Simulation summary

Q: What does SCAN+rVV10 give for SrCdO2 [P3121]?
A: The calculated E_g (direct) is 1.846 eV.

Q: What does r2SCAN give for NaAlS2 [P-3m1]?
A: The lattice thermal conductivity (κ_xx + κ_yy + κ_zz)/3 at 300 K is 7.274 W/(m·K), the phonon thermal conductivity κ_ph in the plane normal to c at 300 K is 9.058 W/(m·K), the lattice thermal conductivity parallel to c (300 K) is 3.706 W/(m·K) and the direction-averaged lattice contribution to the thermal conductivity at 300 K with every element isotopically pure is 7.306 W/(m·K).

Task: estimate the r2SCAN result for Cs2ScAlTe4 [C2] (+1% biaxial strain in the (001) plane).
Answer: strain-induced change in total energy 0.577 meV atom⁻¹ and mean in-plane stress σ_∥ (positive = tensile) 0.202 GPa

Q: What does PBEsol give for NaAgIn2Se3Te [P1]?
A: The bulk modulus B is 29 GPa.